Computed values

SevenNet-0 (machine-learned potential) gives cadmium hafnate (space group R-3, no. 148) a cell volume per atom of 13.6 Å3/atom. GGA-PBEsol gives Ir2RuW (space group Ama2, no. 40) (remark: doubtful) a N(E) within ~0.2 eV of EF of 0.403 states/eV per atom. PET-OMat-S (machine-learned potential) gives Al7PAs5Sb (space group R3m, no. 160) (remark: without LO-TO splitting) a maximum zone-center phonon frequency (no LO-TO splitting) of 420 cm^-1. HSE03 gives AlIn2Se2P2 (space group C2/m) (remark: without LO-TO splitting) a maximum zone-center phonon frequency (no LO-TO splitting) of 337 cm^-1. GGA-PBEsol gives In4Al2AsSb5 (space group P3m1) (-1% biaxial strain in the (0001) plane) a cell volume per atom of 31.2 Å3/atom. rev-vdW-DF2 gives AgScMg2 (space group F-43m, no. 216) a calculated bandgap of 0.00 eV. B1WC gives ZrAg2F6 (space group P-31m, no. 162) a calculated bandgap of 4.13 eV. HSE gives NiPt2Fe (space group P4/mmm, no. 123) (-2.25% strain along [001], no Poisson relaxation) (remark: doubtful: the result may have an error that comes from the set-up or the analysis) a minimum optical phonon frequency ω_min at the Γ point (imaginary modes negative) of 114.6 cm^-1.